Q: What does DFT-HSE06 give for monoclinic Ag7O28P8Zn in C2?
A: The volumetric mass density is 4.54 g/cm^3 and the energy relative to competing phases is 57 meV/atom.

Task: estimate the DFT-r2SCAN result for monoclinic B2Na2Se7 in C2/c.
Answer: volumetric mass density 3.90 g/cm^3, energy relative to competing phases -13 meV/atom and atomisation energy per atom 3.44 eV/atom

Q: What does r2SCAN+rVV10 give for tetragonal spinel LiZnNbO4 in P4322?
A: The volumetric mass density is 4.99 g/cm^3, the energy relative to competing phases is 1 meV/atom and the atomisation energy per atom is 5.57 eV/atom.

Q: What does r2SCAN+rVV10 give for beta-gallium(II) selenide?
A: The volumetric mass density is 5.02 g/cm^3, the energy relative to competing phases is -90 meV/atom and the atomisation energy per atom is 3.54 eV/atom.
Measurements on it find a density of 5.03 g/cm³ (hexagonal).

Task: estimate the DFT-r2SCAN result for Hf16Mo16C31F in R3m (no spin).
Answer: volumetric mass density 10.81 g/cm^3, atomisation energy per atom 7.25 eV/atom and DOS(EF) 0.153 per eV per atom

Task: estimate the DFT-r2SCAN result for hexagonal Lu-Ir-Al compound Lu2Ir3Al in P63/mmc.
Answer: volumetric mass density 15.42 g/cm^3, energy relative to competing phases -19 meV/atom, atomisation energy per atom 6.64 eV/atom and DOS(EF) 0.41 per eV per atom

Q: What does r2SCAN+rVV10 give for rhombohedral HgIn4P4S in R3m?
A: The volumetric mass density is 5.31 g/cm^3, the energy relative to competing phases is 26 meV/atom and the atomisation energy per atom is 3.20 eV/atom.

Q: What does DFT-r2SCAN give for rock salt titanium monocarbide in Fm-3m (no spin)?
A: The volumetric mass density is 4.91 g/cm^3, the atomisation energy per atom is 7.12 eV/atom and the DOS(EF) is 0.123 per eV per atom.
Measurements on TiC (NaCl type, Fm-3m) find a density of 4.938 g/cm³ (X-ray density). Measurements on TiC (NaCl-type, Fm-3m) find a cohesive energy of 7.07 eV per atom.

Q: What does DFT-r2SCAN give for tetragonal Li-La-Cu compound Li2LaCu9 in P4/mbm?
A: The volumetric mass density is 7.11 g/cm^3, the energy relative to competing phases is -18 meV/atom, the atomisation energy per atom is 3.62 eV/atom and the DOS(EF) is 0.33 per eV per atom.

Task: estimate the DFT-r2SCAN result for monoclinic Cu2HgS3SeSi in Cm.
Answer: volumetric mass density 5.51 g/cm^3, energy relative to competing phases 30 meV/atom and atomisation energy per atom 3.49 eV/atom

Task: estimate the DFT-r2SCAN result for monoclinic PbZrO4 (lead zirconium oxide) in P2/c.
Answer: volumetric mass density 7.64 g/cm^3, energy relative to competing phases 35 meV/atom and atomisation energy per atom 5.63 eV/atom

Task: estimate the r2SCAN+rVV10 result for orthorhombic caesium antimony chloride in Pnma.
Answer: volumetric mass density 3.60 g/cm^3, energy relative to competing phases -18 meV/atom and atomisation energy per atom 3.13 eV/atom

Task: estimate the DFT-r2SCAN result for tetragonal Zr3Si2 (zirconium silicide) in P4/mbm.
Answer: volumetric mass density 5.85 g/cm^3, energy relative to competing phases -27 meV/atom, atomisation energy per atom 6.20 eV/atom and DOS(EF) 0.76 per eV per atom
Experiment gives Zr3Si2 (P4/mbm) a density of 5.86 g/cm³ (D5_a tetragonal).

Q: What does r2SCANh give for rhombohedral NiSi64 (nickel silicide) in R-3m?
A: The volumetric mass density is 2.39 g/cm^3 and the energy relative to competing phases is 28 meV/atom.

Task: estimate the r2SCAN+U result for schafarzikite-type NiO4Sb2.
Answer: volumetric mass density 5.75 g/cm^3 and energy relative to competing phases -28 meV/atom

Q: What does r2SCAN+rVV10 give for orthorhombic Na2CuSb (sodium copper antimonide) in Cmcm?
A: The volumetric mass density is 4.01 g/cm^3, the energy relative to competing phases is 36 meV/atom and the atomisation energy per atom is 2.65 eV/atom.

Q: What does DFT-r2SCAN give for tetragonal Ag2AsCuSe4 in I-4?
A: The volumetric mass density is 5.72 g/cm^3, the energy relative to competing phases is 20 meV/atom and the atomisation energy per atom is 2.96 eV/atom.

Q: What does DFT-r2SCAN give for tetragonal Ag16Ge8HgMg7O32 in I-4?
A: The volumetric mass density is 5.94 g/cm^3, the energy relative to competing phases is 51 meV/atom and the atomisation energy per atom is 4.19 eV/atom.

Q: What does DFT-r2SCAN give for tetragonal La5In2Ge (lanthanum indium germanide) in I4/mcm?
A: The volumetric mass density is 6.42 g/cm^3, the energy relative to competing phases is 25 meV/atom, the atomisation energy per atom is 4.17 eV/atom and the DOS(EF) is 0.78 per eV per atom.

Q: What does r2SCANh give for Ag16Hg7RuSi8O32 in P1?
A: The volumetric mass density is 7.29 g/cm^3 and the energy relative to competing phases is 95 meV/atom.

Q: What does DFT-PBEsol give for tetragonal Sc-In compound Sc5In6 in P4/mmm?
A: The volumetric mass density is 6.22 g/cm^3, the energy relative to competing phases is 42 meV/atom and the DOS(EF) is 0.67 per eV per atom.

Q: What does DFT-r2SCAN give for tetragonal Ta-Nb compound Ta5Nb2 in I4/mmm?
A: The volumetric mass density is 14.35 g/cm^3, the energy relative to competing phases is 6 meV/atom, the atomisation energy per atom is 7.52 eV/atom and the DOS(EF) is 1.29 per eV per atom.

Task: estimate the DFT-r2SCAN result for tetragonal Th-Mg-Pb compound ThMgPb in I4/mmm.
Answer: volumetric mass density 9.18 g/cm^3, energy relative to competing phases -52 meV/atom, atomisation energy per atom 3.87 eV/atom and DOS(EF) 0.35 per eV per atom

Task: estimate the DFT-r2SCAN result for rhombohedral BaCa6O17P4 in R-3m.
Answer: volumetric mass density 3.54 g/cm^3, energy relative to competing phases -22 meV/atom and atomisation energy per atom 5.88 eV/atom